First-principles data

When tetragonal LiUN2 (I4_1/amd) (at 600 K) is calculated with r2SCAN meta-GGA, the cubic force at classical thermal amplitudes (% of harmonic) is 18, the 4ph percentage of the scattering rate of heat-carrying modes is 7 and the coherences' conductivity κ_C as a percentage of total lattice thermal conductivity is 8.